At the HSE06 on r2SCAN geometries level, an O atom (neighbours Ga at 1.86 Å (which has 4 O), Ga at 1.95 Å (5 O), In at 2.13 Å (4 O); 3.25 Å from the defect) at an O vacancy holding one H (charge 0; as H on metal; the missing O was bonded to 2 In and 2 Ga; nearest metals Ga at 2.0 Å, Ga at 2.0 Å, In at 2.5 Å, In at 2.5 Å and In at 3.5 Å) in amorphous oxide with a metal composition of In:Ga:Zn = 2:3:1 (remark: a learned potential made the glass; this form is never the stable one in HSE06) shows a s contribution to the local spin moment in the PAW sphere of 0.006 electrons and a spin-up minus spin-down p occupancy of the atom's PAW sphere of 0.042 electrons.
At the LAK on r2SCAN geometries level, an H atom (neighbours Zn at 1.58 Å (which has 2 O), Zn at 1.88 Å (4 O); nearest O at 2.47 and 2.62 Å) at an O vacancy with one H 2.3 Å away (charge 0; as H on metal; the missing O was bonded to 1 Ga and 2 Zn; the metals nearest to the vacant site are Ga at 1.6 Å, Zn at 2.0 Å, Zn at 2.7 Å, Ga at 3.0 Å and Ga at 3.7 Å) in InGaZnO4 (amorphous, low density, 5.53 g/cm³) (remark: a learned potential made the glass; the structure isn't a minimum in HSE06; it may ionize in a larger cell; this form is never the stable one in HSE06) shows a s contribution to the local spin moment in the PAW sphere of 0.054 electrons.
According to r²SCAN, a Ga atom (neighbours O at 1.82, 1.84, 1.85 and 1.88 Å; nearest metal Zn at 2.98 Å; 4.24 Å from the defect) at an O vacancy with one H 2.7 Å away (charge 0; as H on metal; the missing O was bonded to 1 In, 1 Ga and 2 Zn; the metals nearest to the vacant site are Ga at 1.7 Å, In at 2.0 Å, Zn at 2.8 Å, Zn at 3.0 Å and Zn at 3.0 Å) in amorphous oxide with a metal composition of In:Ga:Zn = 3:1:2 (remark: a learned potential made the glass; it may ionize in a larger cell; this form is never the stable one in HSE06) has a s contribution to the local spin moment in the PAW sphere of 0.002 electrons, a spin-up minus spin-down p occupancy of the atom's PAW sphere of 0.001 electrons and a d contribution to the atomic spin moment inside the PAW sphere of 0.001 electrons.
At the LAK on r2SCAN geometries level, an O atom (neighbours Zn at 1.92 Å (which has 4 O), Ga at 1.94 Å (4 O), In at 2.24 Å (4 O), In at 2.28 Å (5 O); 3.47 Å from the defect) at an O vacancy holding one H (charge 0; as H on metal; the missing O was bonded to 2 In and 1 Ga; nearest metals In at 2.1 Å, Ga at 2.2 Å, In at 2.4 Å, Zn at 3.8 Å and In at 3.9 Å) in amorphous In-Ga-Zn oxide (In:Ga:Zn = 10:1:1) (remark: a learned potential made the glass; it may ionize in a larger cell; this form is never the stable one in HSE06) shows a s contribution to the local spin moment in the PAW sphere of 0.007 electrons and a spin-up minus spin-down p occupancy of the atom's PAW sphere of 0.066 electrons.
According to HSE06 on r2SCAN geometries, an H atom (neighbours Ga at 1.56 Å (which has 3 O); nearest O at 2.79 and 2.85 Å) at an O vacancy holding one H (charge 0; as H on metal; the missing O was bonded to 3 Ga; nearest metals Ga at 1.9 Å, Ga at 2.1 Å, Ga at 2.3 Å, Ga at 3.1 Å and Ga at 3.1 Å) in non-crystalline Ga2O3 (remark: a learned potential made the glass; this form is never the stable one in HSE06) has a s contribution to the local spin moment in the PAW sphere of 0.002 electrons.
According to HSE06 on r2SCAN geometries, a Ga atom (neighbours O at 1.82, 1.84 and 1.88 Å; nearest metal Zn at 3.02 Å; 1.88 Å from the defect) with the most spin in its sphere at an O vacancy holding one H (charge 0; as H on metal; the missing O was bonded to 1 Ga and 2 Zn; nearest metals Zn at 1.7 Å, Ga at 1.9 Å, Zn at 2.3 Å, Zn at 3.2 Å and Zn at 3.4 Å) in amorphous ternary oxide containing gallium and zinc in a mole ratio of 1 to 2 (remark: a learned potential made the glass; it may ionize in a larger cell; this form is never the stable one in HSE06) has a s contribution to the local spin moment in the PAW sphere of 0.109 electrons, a spin-up minus spin-down p occupancy of the atom's PAW sphere of 0.115 electrons and a d contribution to the atomic spin moment inside the PAW sphere of 0.008 electrons.
At the HSE06 on r2SCAN geometries level, a Ga atom (neighbours O at 1.81, 1.87 and 1.91 Å; nearest metal Zn at 3.00 Å; 1.74 Å from the defect) with the most spin in its sphere at an O vacancy (charge +1; the missing O was bonded to 2 Ga and 1 Zn; nearest metals Ga at 1.7 Å, Ga at 1.8 Å, Zn at 2.1 Å, Zn at 3.1 Å and Ga at 3.3 Å) in amorphous ternary oxide containing gallium and zinc in a mole ratio of 2 to 1 (remark: a learned potential made the glass; this form is never the stable one in HSE06) shows a s contribution to the local spin moment in the PAW sphere of 0.086 electrons, a spin-up minus spin-down p occupancy of the atom's PAW sphere of 0.088 electrons and a d contribution to the atomic spin moment inside the PAW sphere of 0.012 electrons.
At the LAK on r2SCAN geometries level, a Zn atom (neighbours O at 1.95, 1.98 and 2.08 Å; H at 1.76 Å; nearest metal Zn at 2.82 Å; 1.76 Å from the defect) at an O vacancy holding one H (charge 0; as H on metal; the missing O was bonded to 1 Ga and 3 Zn; nearest metals Zn at 1.8 Å, Zn at 2.0 Å, Ga at 2.2 Å, Zn at 2.5 Å and Zn at 3.2 Å) in amorphous oxide with a metal composition of In:Ga:Zn = 1:3:6 (remark: a learned potential made the glass; this form is never the stable one in HSE06) shows a s contribution to the local spin moment in the PAW sphere of 0.005 electrons, a spin-up minus spin-down p occupancy of the atom's PAW sphere of 0.008 electrons and a d contribution to the atomic spin moment inside the PAW sphere of 0.003 electrons.
At the LAK on r2SCAN geometries level, an In atom (neighbours O at 2.00, 2.05, 2.12, 2.13 and 2.56 Å; nearest metal Ga at 3.17 Å; 4.63 Å from the defect) at an O vacancy (charge +1; the missing O was bonded to 3 Ga; nearest metals Ga at 1.8 Å, Ga at 2.1 Å, Ga at 3.0 Å, Zn at 3.1 Å and Ga at 3.5 Å) in amorphous oxide with a metal composition of In:Ga:Zn = 1:4:1 (remark: a learned potential made the glass; this form is never the stable one in HSE06) shows a s contribution to the local spin moment in the PAW sphere of 0.006 electrons, a spin-up minus spin-down p occupancy of the atom's PAW sphere of 0.001 electrons and a d contribution to the atomic spin moment inside the PAW sphere of 0.000 electrons.
At the LAK on r2SCAN geometries level, an O atom (neighbours Ga at 1.82 Å (which has 3 O), Zn at 1.93 Å (5 O), Zn at 1.94 Å (4 O); 2.26 Å from the defect) at an O vacancy holding one H (charge 0; as H on metal; the missing O was bonded to 2 Ga and 2 Zn; nearest metals Ga at 1.8 Å, Zn at 1.8 Å, Zn at 2.5 Å, Ga at 2.6 Å and Zn at 3.3 Å) in amorphous oxide with a metal composition of In:Ga:Zn = 1:1:4 (remark: a learned potential made the glass; it may ionize in a larger cell; this form is never the stable one in HSE06) shows a s contribution to the local spin moment in the PAW sphere of 0.004 electrons and a spin-up minus spin-down p occupancy of the atom's PAW sphere of 0.080 electrons.
According to HSE06 on r2SCAN geometries, an In atom (neighbours O at 2.06, 2.11, 2.19 and 2.33 Å; nearest metal In at 3.26 Å; 1.96 Å from the defect) with the most spin in its sphere at an O vacancy with one H 3.3 Å away (charge 0; as H on metal; the missing O was bonded to 1 In and 2 Zn; the metals nearest to the vacant site are In at 2.0 Å, In at 2.0 Å, In at 2.6 Å, In at 2.7 Å and In at 3.8 Å) in amorphous ternary oxide containing indium and zinc in a mole ratio of 2 to 1 (remark: a learned potential made the glass; it may ionize in a larger cell; this form is never the stable one in HSE06) has a s contribution to the local spin moment in the PAW sphere of 0.068 electrons, a spin-up minus spin-down p occupancy of the atom's PAW sphere of 0.056 electrons and a d contribution to the atomic spin moment inside the PAW sphere of 0.009 electrons.
At the r²SCAN level, an O atom (neighbours Ga at 1.84 Å (which has 4 O), Ga at 1.85 Å (4 O), Ga at 1.92 Å (5 O); 2.44 Å from the defect) at interstitial H (charge 0; as unbonded H; nearest metals Zn at 2.4 Å, Ga at 2.6 Å, Ga at 2.7 Å, Ga at 2.7 Å and Ga at 2.8 Å) in amorphous Ga-Zn oxide (Ga:Zn = 5:1) (remark: a learned potential made the glass; this form is never the stable one in HSE06) shows a s contribution to the local spin moment in the PAW sphere of 0.004 electrons and a spin-up minus spin-down p occupancy of the atom's PAW sphere of 0.029 electrons.